DFT results

a-Al$_{2}$O$_{3}$ (7.2 F/nm²), surface Al atom (bonded to F and 2 O, and to F of the adsorbate; 1.0 Å below the adsorbate-free surface's top heavy atom) beside intact adsorbed WF6, surface coverage 0.90 nm⁻² | PBEsol ΔSCF on r2SCAN+rVV10 geometries (remark: its lab check passed, but had no case like this; one small patch, and a learned potential made the glass; the surface is metastable, as it has a lower form; a bond of the surface opens) | aluminum 2p3/2 core-electron binding energy shift (ΔCEBE) from the same level in the substrate: 0.12 eV
AlN(0001), with three F for every four top Al atoms, surface Al atom (bonded to 3 N, and to Cl of the adsorbate; 1.7 Å below the adsorbate-free surface's top heavy atom) beside reacted AlCl3 (split into AlCl2 (on Al and F) and Cl (on Al)), coverage 1.00 per nm² | HSE06 ΔSCF on r2SCAN+rVV10 geometries (remark: its lab check passed, but had no case like this; the slab has an unscreened polarization field; the slab's own field lowers the top's lines by roughly 0.55 eV against the substrate's; other products may be lower) | aluminum 2p3/2 core-electron binding energy shift (ΔCEBE) from the same level in the substrate: -0.15 eV